Simulation summary

We ran HSE06@PBE on O<sub>6</sub>SbSrTa in F-43m, no. 216 and found that its theoretical E<sub>g</sub> (direct) is 4.931 eV.
When Bi<sub>5</sub>SbSe<sub>4</sub>Te<sub>5</sub> in Cm, no. 8 is calculated with SevenNet-l3i5+D3(BJ) (machine-learned potential) (remark: without LO-TO splitting), the maximum zone-center phonon frequency (no LO-TO splitting) is 159 cm^-1.
When antifluorite K<sub>2</sub>S is calculated with PBEsol+D3(BJ), the theoretical VBM–CBM gap is 2.57 eV.
When ZnNiTi2O6 in R3 is calculated with DFT-PBE, the magnetization M is 0.20 μB/atom.